Crystal  Symmetry  Theory  Remark  Result
Zr3InB  Pm-3m, No. 221  r2SCAN  -  unscreened plasma frequency 3.41 eV; rms Fermi velocity ⟨v_F²⟩^(1/2) 4.00 ×10⁵ m/s; interconnect figure of merit ρλ 17.4 ×10⁻¹⁶ Ω m²
Ba4O3  R-3m, No. 166  r²SCAN+rVV10  elastically unstable  elastic stiffness C11 79.3 GPa; elastic stiffness C12 32.2 GPa; elastic stiffness C13 24.6 GPa; elastic stiffness C33 73.6 GPa; elastic stiffness C44 -0.5 GPa; elastic stiffness C14 -0.3 GPa